BEEF-vdW predicts that CaAuAs [P63mc] (lattice fixed to that of CaAuSb) (remark: doubtful) has a lowest q = 0 optical phonon frequency ν_opt (minus sign if imaginary) of 18.33 cm^-1.